an extra Co atom in amorphous MgAl2O4 (charge 0, mean over cells' lowest sites) was studied in r²SCAN (remark: a learned potential made the glass), where its QTAIM charge of Co equals 0.12 e and its spin moment of the whole cell (N↑ − N↓) equals 2 μ_B.
Within TASK on r2SCAN+rVV10 geometries, a wurtzite-type Al0.67Sc0.33N(0001) capacitor with Ti-terminated TiN(111) electrodes at zero bias (8 cation planes thick, ordered alloy with zigzag chains of the rarer cation, rock-salt TiN strained to fit the film, single domain, with 1/3 O added for each outermost cation at its top interface) (remark: not checked against measurements; the electrode is strained by up to 5.6%; an interface reacted; sensitive to spin; carriers spilled into the film in r2SCAN+rVV10, so barriers and fields reflect a pinned band edge, not the interface; such voltages were far off in lab checks, mostly with the wrong sign) is found to have a built-in voltage (ΦBn,top − ΦBn,bottom)/q at D = 0 of -0.54 V.
CH3CH(CH3)NCHCH3 adsorbed on the Al/Cu-terminated (001) surface of η2-CuAl, indexed with b < c < a was studied in rev-vdW-DF2 (remark: this method missed its lab check), where its Ead (negative = bound) equals -1.75 eV and its formation energy relative to CH4(g), NH3(g) and H2(g) equals 2.78 eV.
An O atom (bonded to 2 In and 2 Ga; 2.13 Å from the defect) at an O vacancy with one H 3.6 Å away (charge -1; as H on metal; the missing O was bonded to 1 In and 2 Ga; the metals nearest to the vacant site are In at 1.5 Å, Ga at 1.7 Å, In at 2.5 Å, Ga at 3.0 Å and Ga at 3.3 Å) in amorphous indium gallium oxide with an atomic In:Ga ratio of 1:2 was studied in r²SCAN (remark: such values missed their lab check; a learned potential made the glass; metals trap two of the electrons, and in HSE06 such forms are almost never as stable as charge +1), where its ¹⁷O C_Q equals 1.29 MHz and its EFG tensor asymmetry equals 0.56.
An O atom (bonded to 3 In and 1 Zn at 1.98 to 2.25 Å) in amorphous In-Ga-Zn oxide (In:Ga:Zn = 5:1:6) (defect-free, quenched sample 7) was studied in HSE06 on r2SCAN geometries (remark: such values missed their lab check; a learned potential made the glass), where its ¹⁷O C_Q equals 2.15 MHz.
The etch step (*Si)2(*SiH)SiH + OH(g) → (*Si)2(*SiH)Si• + H2O(g) (OH• taking H) on Si(100)-(2×1):H with one H per dimer atom (periodic slab with a lateral area of 1.18 nm²) was studied in RPBE//r2SCAN+rVV10 (remark: not checked against measurements), where its reaction energy from separated reactants to separated products equals -1.85 eV, its energy of the adsorbed products relative to the separated reactants equals -1.77 eV and its desorption energy of the gas-phase product equals -0.08 eV.
An In atom (bonded to 6 O at 2.12 to 2.41 Å) in amorphous In2O3 (no defects, quench #6) was studied in r²SCAN (remark: such values missed their lab check, which had only other elements; a learned potential made the glass), where its C_Q (e²qQ/h) of ¹¹⁵In equals 136 MHz and its EFG tensor asymmetry equals 0.85.
Within HISS, the B–vacancy complex (B_Al–V_N) in AlN (aluminum nitride) (overall spin moment 1 μB when the defect charge is -2, 0 μB when it is -3, metastable arrangement when it is -2) (remark: it has rearranged away from the named sites; one charge is never the lowest (negative U); the same atoms are lower as another defect; this method missed its lab check) is found to have a (-2/-3) thermodynamic transition level above the valence band edge of 5.54 eV and a (-2/-3) thermodynamic transition level below the conduction band edge of 1.07 eV.
Within RPBE//r2SCAN+rVV10, the etch step (*N)2(*NH)Si(NH2) + HF(g) + H2O(g) → (*N)2(*NH)SiF + H2O(g) + NH3(g) (HF replacing NH2, with H2O as the proton's relay) on amorphous Si3N4 with 4.3 NH2 and 4.3 NH per nm² (at the Si that starts bonded to N at 1.71, N at 1.71, N at 1.81 and N at 1.85 Å, whose 1.71 Å bond breaks, 1.16 nm² cell) (remark: r2SCAN+rVV10 missed its lab check on barriers; a higher saddle may lie on the way; its edge-sharing tetrahedra may be unusually reactive; one patch of a glass that a learned potential made; one site of one small amorphous model; the saddle covers only part of the step; the surface is metastable, as it has a lower form) is found to have an activation energy from the adsorbed state of 1.40 eV, a relative TS energy (separated reactants = 0) of 0.38 eV and a reverse activation energy relative to the adsorbed products of 1.82 eV.
The As–C complex (As_C–C_i) in C (carbon) [Fd-3m] (charge +2, spin 1/2, about Cs symmetry, nucleus: C with 4 C at 1.52 to 1.55 Å, 2.29 Å from the atom with the most spin, mean of 2 alike) was studied in HSE06, where its isotropic HFCC for ¹³C equals 30.8 MHz, its anisotropic ¹³C HFC A_aniso (A∥ = A_iso + 2A_aniso) equals 5.10 MHz, its spin-up minus spin-down electron count in the atom's Voronoi cell equals 0.037 electrons, its net s-electron spin within the atom's projector augmented-wave sphere equals 0.005 electrons and its local p-channel spin population (PAW-sphere projection) equals 0.024 electrons.
the F-43m GaP host with silicon incorporated at 3.12% of the phosphorus lattice positions (7.7×10²⁰ cm⁻³) (without spin-orbit coupling, periodic arrangement of neutral dopant atoms, undoped bulk r2SCAN cell dimensions) was studied in TASK on r2SCAN geometries (remark: not checked against measurements), where its position of the L conduction-band minimum relative to Ec before doping equals 0.232 eV, its shift of the L-point conduction band valley relative to EC after doping equals 0.013 eV, its Ec(Γ) − E_CBM in the undoped host equals 0.797 eV and its doping-induced shift of the Γ valley relative to the conduction band edge equals 0.071 eV.
Within DD-r2SCAN, the Na–Ti complex (Na_Mg–Ti_Mg) in MgO (magnesium oxide) (lowest-energy configuration for each charge state) (remark: not checked against measurements) is found to have a V_rel (q = +1, EF = VBM) of 5.3 Å^3, a relaxation volume for q = +1, EF at the CBM of 15.6 Å^3, a minimum dE_f/dε over defect orientations for biaxial tensile strain in the (001) plane, q = +1, EF at the VBM of -88 meV/%, a max. slope of formation energy vs. (001) biaxial tensile strain across orientational variants of the defect, q = +1, EF = VBM of -74 meV/%, a dE_f/dε for uniaxial stress ∥ [110] (ε > 0 in tension, q = +1, EF = E_VBM, min. over orientations) of -46 meV/% and a maximum strain derivative of the defect formation energy over orientations, uniaxial tension along [110], charge state +1, Fermi level at the VBM of -23 meV/%.
The O atom (of those within 4 Å) whose 1s level changes most at an O vacancy holding one H (charge +1) in amorphous gallium zinc oxide with an atomic Ga:Zn ratio of 2:1 was studied in HSE06 ΔSCF on r2SCAN geometries (remark: not checked against measurements; a learned potential made the glass; without the cell's charged background, about 0.2 eV higher per unit of positive charge; some sites include a lasting rearrangement of the glass), where its O 1s core-level shift (CLS) averaged over 25 sites and referenced to the mean O binding energy in the defect-free film equals 0.23 eV, its ΔBE(O 1s) relative to the O mean in the defect-free film (min of 25 sites) equals -0.89 eV, its O 1s BE shift vs. the defect-free film's O mean (highest of 25 sites) equals 1.22 eV, its ΔEB(O 1s) averaged over the 7 sites with a first coordination shell of 2 Ga and 1 Zn, measured from the mean O value in the film without defects equals -0.05 eV, its ΔEB(O 1s) averaged over the 3 sites with a first coordination shell of 2 Ga and 2 Zn, measured from the mean O value in the film without defects equals 0.52 eV and its average O 1s chemical shift for oxygen bonded to 3 Ga (8 sites, relative to the mean oxygen binding energy in the defect-free film) equals 0.71 eV.
Within HSE06, P on Si's site next to a vacancy of Ge in zinc-blende SiGe [F-43m] (an ordered alloy, net spin 0 μB at charge -1 and 1 μB at charge -2) (remark: the same atoms are lower as another defect; such values missed their lab check) is found to have a Franck–Condon shift dFC in charge state -1, from the geometry of charge state -2 of 0.15 eV, a SHR in charge state -1, from the geometry of charge state -2 of 9.9, an effective phonon energy at charge -1, -1/-2 configuration coordinate of 15 meV, a Franck–Condon shift dFC in charge state -2, from the geometry of charge state -1 of 0.11 eV, a SHR in charge state -2, from the geometry of charge state -1 of 9.0 and an effective phonon energy at charge -2, -1/-2 configuration coordinate of 12 meV.
Within PBEsol (partly with r2SCAN force constants) + T-matrix, an As substitutional on Ga (As_Ga) in corundum-type gallium oxide (charge state +2) (remark: not checked against measurements; the defect's scattering is probably a little low; a charged defect's resonance can depend on the cell's size) is found to have a ν_res, lowest resonant scattering frequency of phonons, sharp or broad, from phase shifts of 3.9 THz.
A C atom (in C10H26MoN3O; bonded to N and 3 C; one of 2 alike) of the adsorbed product of the step O-Mo(NtBu)2(NMe2)* + H2O → O-Mo(NtBu)(NHtBu)(NMe2)(OH)* (earlier: Mo(NtBu)2(NMe2)2 binds at O-H and loses NMe2 as HNMe2) on α-cristobalite SiO2 (101) with silanol number αOH = 4.9 nm⁻² (single silanols) (areal coverage of 0.61 per square nanometer) was studied in PBEsol ΔSCF on r2SCAN+rVV10 geometries (remark: its lab check passed, but had no case like this; the product may have lower forms), where its C 1s BE (vs. E_vac of the adsorbate-free surface, one-point calibration to experiment) equals 291.76 eV.
Within PBEsol on HSE06 geometries, Ga on Al's site next to a vacancy of Al in θ-Al2O3 [C2/m] (charge -2, spin 1/2, on the Al site with 4 O at a mean 1.77 Å and the Al site with 4 O at a mean 1.77 Å, about C1 symmetry, nucleus: O with 2 Al at 1.89 to 1.90 Å, with the most spin) is found to have a ¹⁷O isotropic hyperfine coupling constant of -28.6 MHz, a ¹⁷O anisotropic HFCC A_aniso (A∥ = A_iso + 2A_aniso) of -106 MHz, a ¹⁷O nuclear quadrupole coupling e²Qq/h of -11.7 MHz and a spin-up minus spin-down electron count in the atom's Voronoi cell of 0.719 electrons.
Within PBEsol, randomly placed Ti atoms on Al sites in CuAl2 (copper dialuminide) [I4/mcm] (concentration 9% on the aluminum sublattice, 6.2 per 100 sites overall) is found to have an electronic density of states at the Fermi energy, N(EF) of 0.41 states/(eV atom).
An O atom (neighbours Ga at 1.92 Å (which has 5 O), In at 2.10 Å (5 O), In at 2.15 Å (6 O); 2.5 Å from the defect) at an O vacancy holding one H (charge -1; as H on metal; the missing O was bonded to 2 In and 1 Ga; nearest metals In at 2.0 Å, Ga at 2.2 Å, In at 2.3 Å, In at 3.4 Å and Ga at 3.6 Å) in amorphous In-Ga-Zn-O (In:Ga:Zn = 3:1:1) was studied in LAK ΔSCF on r2SCAN geometries (remark: not checked against measurements; a learned potential made the glass; metals trap two of the electrons, and in HSE06 such forms are almost never as stable as charge +1; without the cell's charged background, about 0.2 eV higher per unit of positive charge), where its O 1s BE shift vs. mean O BE of the defect-free film equals 0.38 eV.
Within binary-encounter-Bethe (BEB) theory on G0W0 levels//ωB97X-D3(BJ), gaseous Si(OtBu) (name: (tert-butoxo)silicon) (remark: not checked against measurements) is found to have an energy of the electron-impact ionisation cross-section maximum of 70 eV.
the first intermediate in the aqueous cleavage of the Si-O bond of Si(NH2)2(OH)-OSiH3 (a cluster model of silicon oxynitride) by F⁻ with NH4⁺ (3 further explicit waters, etchant at 1 mol/L, its parts already together, associative path; at this point: adduct) was studied in B3LYP-D4/C-PCM, where its silicon–oxygen separation along the bond to the leaving group equals 1.741 Å.
Within transition-state theory on r2SCAN+rVV10, the reaction Al-N + NH3 → Al-NH2 + H-N of one molecule with one Al-N bond in a-Al3O3N (attack at Al with 1 O and 3 N nearest neighbors, breaking a typical 1.91 Å bond to N, which has 4 Al neighbors and bond angles of 87°, 113° and 114° with that bond) (remark: not checked against measurements; a learned potential made the glass; other bonds change too; the search is unsure in glasses with a metal; includes the molecule's move from another atom, where it may react more easily; the attacked bond doesn't fully break; no tunnelling or back reaction) is found to have a log₁₀ of the elementary-step rate constant in s⁻¹ once the molecule has reached the bond, at 400 °C of 2.7 and a log₁₀ of the elementary-step rate constant in s⁻¹ once the molecule has reached the bond, at 900 °C of 7.2.
Within r2SCAN on r2SCAN+rVV10 geometries, a surface O atom (bonded to 3 Zn, and to In of the adsorbate; 1.7 Å below the adsorbate-free surface's top heavy atom) beside reacted InMe3 (split into C2H6In (on F and O) and CH3 (on Zn)) on fluorinated wurtzite ZnO(10-10), with 11.9 F per nm² (coverage 0.75 per nm²) (remark: the surface is metastable, as it has a lower form; other products may be lower) is found to have a Bader charge on O in the ground state of -1.25 e and a net Bader charge of the core-ionized oxygen atom, core-hole charge included of -0.80 e.
the cleavage of the Si–Cl bond in Si(SiH3)3–Cl (a cluster model of halogen-etched silicon) by HF in aqueous solution (plus 4 explicit H2O, etchant conc. 1 M, proceeding associatively) was studied in B3LYP-D4/C-PCM (remark: this method missed its lab check), where its Gibbs free energy increase at 25 °C between the two points that define the ωB97M-V barrier equals 55.8 kJ/mol.
Within r2SCAN ΔSCF on r2SCAN+rVV10 geometries, a C atom (bonded to 2 H, C and Ga; C-C 1.52 Å, C-Ga 2.07 Å) of intact adsorbed GaEt3 on p(2×2) asymmetric-dimer reconstruction of clean Ge(100) (areal coverage of 0.78 per square nanometer) (remark: not checked against measurements; at best metastable, as a reacted form is lower) is found to have a C 1s core-level shift vs. C bonded to 2 H, C and Ga in gas-phase GaEt3 of -1.31 eV, an initial-state C 1s CLS relative to C bonded to 2 H, C and Ga in gas-phase TEGa of 1.05 eV and a final-state (screening) part of the C 1s shift (relative to C bonded to 2 H, C and Ga in gaseous GaEt3) of -2.36 eV.
Within PBEsol on r2SCAN geometries, the model's 17 O atoms bonded to three Ti and one Hf in the amorphous HfO2 in a stack of TiN(111)/a-HfO2/TiN(111) MIM structure with 5.2 added oxygen atoms per nm² (remark: atoms' shifts narrowly missed their lab check; one small model of the interface; the stack has a lower, rebuilt form; the shift's zero is unsure by a few tenths of an eV) is found to have a site-averaged initial-state O 1s XPS shift relative to the mean line 3 to 5.5 Å away from the metal in amorphous HfO2 of -0.01 eV, a minimum initial-state O 1s core-level shift relative to the mean line in amorphous HfO2 3 to 5.5 Å from the metal of -0.28 eV and a maximum initial-state O 1s binding energy minus the mean value in the amorphous HfO2 layer 3–5.5 Å from the metal of 0.47 eV.
An O atom (bonded to 1 In and 2 Ga; 2.31 Å from the defect) at an O vacancy (charge +2; the missing O was bonded to 3 In and 1 Ga; nearest metals In at 2.4 Å, Ga at 2.5 Å, In at 2.5 Å, In at 2.6 Å and Ga at 3.3 Å) in amorphous indium gallium oxide with an atomic In:Ga ratio of 2:1 was studied in LAK on r2SCAN geometries (remark: such values missed their lab check; a learned potential made the glass; includes a lasting rearrangement of the glass; the sign means little, as η is near 1), where its ¹⁷O C_Q equals -3.63 MHz.
Within a mean-field microkinetic model on RPBE//rev-vdW-DF2 (worse than guessing on published processes), thermal atomic layer deposition of MoSi2 on the Si-terminated (10-11) surface of hexagonal MoSi2 using MoBr4 followed by SiH3Cl (doses: 10 Pa for 2 s then 100 Pa for 10 s, with 5 s purges) (remark: this model missed its lab check; growth from the precursor alone may be false; some by-products' volatility is assumed; saturation is unsure, as dense layers rebuild the surface; self-limited growth, off the film's composition) is found to have a net Mo growth per cycle at 400 °C of 0.85 atoms/nm² and a net Si growth per cycle at 400 °C of 0.31 atoms/nm².
a vacancy of B beside O on N's site in free-standing monolayer h-BN was studied in r2SCAN+rVV10 with spin–orbit coupling (remark: the conduction band edge is a weakly bound state; an unsure charge correction; such values missed their lab check), where its (-1/-2) thermodynamic transition level below the conduction band edge equals -0.58 eV.
Within transition-state theory on r2SCAN+rVV10, a single Cr adatom at a close-packed step of Au(100) (remark: this method missed its lab check on barriers) is found to have a hopping rate per path along the step edge, at its foot, at 25 °C of 290000 s⁻¹, a hopping rate per path along the step edge, at its foot, at 100 °C of 8e+06 s⁻¹, a hopping rate per path along the step edge, at its foot, at 250 °C of 3.5e+08 s⁻¹ and a hopping rate per path along the step edge, at its foot, at 400 °C of 2.9e+09 s⁻¹.
Within rev-vdW-DF2, the band of the bend of CH bonded to two C and Cu (the 5th highest in wavenumber of 8 such; one mode per cell) at the reacting site after the step RuCp2 → Ru(C5H5)* + C5H5* on clean (111) surface of copper (lateral cell size 0.9 nm²) (remark: such values missed their lab check in r2SCAN+rVV10; the product may have lower forms) is found to have a harmonic frequency of 822 1/cm.
Within r2SCAN+rVV10, a shorted capacitor of polar (Pca21) Hf0.5Zr0.5O2 (001) between W(110) electrodes (8 cation planes thick, ordered alloy, bcc W strained to fit the film, abrupt single-domain model, polarization counted from cubic fluorite, with Ta in place of the metal of the electrode's first plane at its top interface, polarized away from the top interface, at the interface that the polarization points away from) (remark: not checked against measurements) is found to have a number of contacts per unit area between film O and electrode Ta atoms of 20.2 per nm², a d_min(O_film–Ta_electrode) of 2.06 Å, an average O(film)–Ta(electrode) bond length of 2.20 Å, a number of contacts per unit area between film Hf and electrode Ta atoms of 16.4 per nm², a d_min(Hf_film–Ta_electrode) of 3.05 Å and an average Hf(film)–Ta(electrode) bond length of 3.62 Å.